## KHg$_{2}$AlS$_{4}$ (I222)
GGA-PBEsol results
volume: 25.3 Å³ per atom

## Li$_{2}$TeIBr$_{5}$ (Cm)
optB88-vdW results
remark: without LO-TO splitting
highest zone-center phonon: 271 cm⁻¹

## Pd$_{7}$Co (Fm$\bar{3}$m)
TM results
magnetic moment: 0.61 μB per atom

## GaAl2As3 (P3m1), -1% biaxial strain in the (10-10) plane
GFN1-xTB (tight binding) results
volume: 22.2 Å³ per atom